Calculations on a Zn atom (bonded to 5 O; to 4 O without the defect; 3.10 Å from the defect) at interstitial H (charge -1; as a hydroxyl; nearest metals Ga at 2.2 Å, Ga at 2.2 Å, Zn at 2.4 Å, Ga at 2.9 Å and Ga at 3.1 Å) in non-crystalline Ga-Zn oxide of metal composition Ga:Zn = 2:1 with LAK on r2SCAN geometries (remark: such values missed their lab check; a learned potential made the glass; metals trap two of the electrons) yield a ⁶⁷Zn C_Q of 22.0 MHz.
Calculations on a complex of In on a lattice site and Pt on a lattice site in Si (charge 0, spin 1/2, about Cs symmetry, nucleus: Pt with 3 Si at 2.32 to 2.34 Å and 1 In at 2.63 Å, part of the defect, 2.34 Å from the atom with the most spin) with r2SCAN on HSE06 geometries yield a spin-up minus spin-down electron count in the atom's Voronoi cell of 0.177 electrons.